Compound; Case; Functional; Remark; Result
aminated m-HfO2(001) (3.8 bridging NH2, 3.8 bridging OH per nm²) with adsorbed ClF3; associative (non-dissociative) adsorption at 0.95 nm⁻²; rev-vdW-DF2//r²SCAN+rVV10; "not checked against measurements; the surface is metastable, as it has a lower form; at best metastable, as a reacted form is lower in r2SCAN+rVV10"; adsorption energy (negative if bound) -0.79 eV
N2O adsorbed on Ru(0001) precovered with 2.9 CH2CHCH2 per nm²; 1.02 nm² cell; r²SCAN+rVV10//rev-vdW-DF2; the same calculation in rev-vdW-DF2 missed its lab check on clean surfaces; adsorption energy (negative if bound) -1.80 eV
O3 on bare alpha-Al2O3(1-102); associative (non-dissociative) adsorption at 0.82 nm⁻²; HSE06-D3//r²SCAN+rVV10; the gap nearly closes, so it's sensitive to the cell and method; adsorption energy (negative if bound) -0.74 eV
SiHCl3* on TaSi2(10-12) (Si-terminated) with 7.9 Br per nm² pre-adsorbed; in-plane cell area 1.53 nm²; optB88-vdW//rev-vdW-DF2; "the same calculation in rev-vdW-DF2 missed its lab check on clean surfaces; the surface itself rearranges; the layer has a lower arrangement that the search missed; may include a further rebuilding of the surface"; adsorption energy (negative if bound) -0.47 eV
C2H6 adsorbed on bare β-Si3N4(0001); coverage 0.67 per nm², intact; rev-vdW-DF2//r²SCAN+rVV10; "not checked against measurements; the surface is metastable, as it has a lower form; at best metastable, as a reacted form is lower in r2SCAN+rVV10"; adsorption energy (negative if bound) -0.46 eV
SiMe3(NHSiMe3) adsorbed on bare bixbyite Y2O3(111); associative (non-dissociative) adsorption at 0.52 nm⁻²; ωB97M-V//r²SCAN+rVV10; not checked against measurements; adsorption energy (negative if bound) -1.65 eV
CO adsorbed on graphite(0001); coverage 0.77 per nm², intact; r²SCAN+rVV10; -; adsorption energy (negative if bound) -0.14 eV
Al(CH3)3 adsorbed on Al/Ni-terminated NiAl(110) precovered with 1.2 dmap per nm²; 1.64 nm² cell, dmap: 1-dimethylamino-2-propoxide; rev-vdW-DF2; "this method missed its lab check on clean surfaces; the layer rearranges into a lower form than its reference; the search may have missed a lower arrangement of the layer"; adsorption energy (negative if bound) -1.03 eV
CH3C(CH2)NH2 adsorbed on Al/Cu-terminated θ-CuAl2(101); -; r²SCAN+rVV10//rev-vdW-DF2; the same calculation in rev-vdW-DF2 missed its lab check; "adsorption energy (negative if bound) -1.19 eV; formation energy (against CH4(g), NH3(g) and H2(g)) 2.45 eV"
MoCp(CO)2(NO) adsorbed on Mo(110) precovered with 4.6 NH per nm²; 1.75 nm² cell; optB88-vdW//rev-vdW-DF2; "the same calculation in rev-vdW-DF2 missed its lab check on clean surfaces; an adsorbed state may be short-lived"; adsorption energy (negative if bound) -5.20 eV
CH3 adsorbed on Ru/Si-terminated CsCl-type RuSi(110) precovered with 16.5 Ru per nm²; in-plane cell area 0.97 nm²; RPBE//rev-vdW-DF2; "the same calculation in rev-vdW-DF2 missed its lab check on clean surfaces; the program warned about an electronic state"; "adsorption energy (negative if bound) -2.17 eV; change in adsorption energy from the clean surface (positive if weaker) -0.83 eV"
SiH3Cl* on Mo3Si(110) (Si-terminated) with 7.4 Br per nm² pre-adsorbed; in-plane cell area 1.35 nm²; optB88-vdW//rev-vdW-DF2; the same calculation in rev-vdW-DF2 missed its lab check on clean surfaces; adsorption energy (negative if bound) -0.34 eV